Calculated properties

crystal	symmetry	method	compression modulus [GPa]
SrMg5N2Sb2	I4/mmm	r²SCAN	77
La₄Lu₂O₉	P3̄m1	GGA-PBEsol	133
LiZrIrGe	F4̄3m	PET-MAD-S 1.6 (machine-learned potential)	148
Mg₂Ge₂PN₃	C2	GGA-PBEsol	118
NaSrP	P4/nmm	PET-OMat-S (machine-learned potential)	23
In3GaN2As2	Cm	GAM	66
SrO₄	C2/c	GGA-PBEsol	65
InGaSb₂	C222	MACE-MPA-0 (machine-learned potential)	47
Sc₂IrPd	P4/mmm	MACE-MPA-0 (machine-learned potential)	131
Ta₄InC₂P	P6̄m2	GGA-PBEsol	208
BeGaB	F-43m	GGA-PBEsol	146
MgSi2	R-3m	r²SCAN	71